{"compound": "cubic AlAs", "space_group": "F-43m", "system": "primary knock-on aluminum atom, bonded to 4 As, 144-atom cell at 0 K, kicked along [-1 -0.72 0.65], 11° from pointing at a bonded neighbour, on a line that passes 0.5 Å from the As atom 2.4 Å ahead, one trajectory after a recoil of 22.6 eV", "method": "HSE06 on r2SCAN geometries", "remark": "not checked against measurements", "trajectory's peak potential energy above that of the defect-free crystal [eV]": 18.85}
{"compound": "elementary step *HfNI2 → *HfI2 + *N on the Hf/N-terminated (100) facet of HfN", "method": "rev-vdW-DF2", "Hf-N separation at the saddle point for the dissociating bond [Å]": 2.91, "magnitude of the imaginary frequency at the transition state in the rigid-slab approximation [cm-1]": 67, "net atomic Bader charges summed over the adsorbate in the transition state [e]": -1.34, "ΔZPE‡ (forward) [eV]": -0.03}